Simulation summary

rhombohedral LaAlO3 [R-3c], Sn on Al's site, in its lowest form at each charge | DFT (r2SCAN) (remark: rough, as the host's stress is far from linear; one charge would lose its carrier to a band; not checked against measurements) | pressure derivative of the (+1/-1) level position above the valence-band maximum 30 meV/GPa | pressure derivative of the (+1/-1) level depth below the conduction-band minimum -36 meV/GPa
α-quartz silicon dioxide, gold incorporated on the silicon sublattice (Au_{Si}), most stable geometry for each charge state | DD-r2SCAN (remark: depends on the cell's size; not checked against measurements) | pressure derivative of the (0/-1) level position above the valence-band maximum 86 meV/GPa | pressure derivative of the (0/-1) level depth below the conduction-band minimum 43 meV/GPa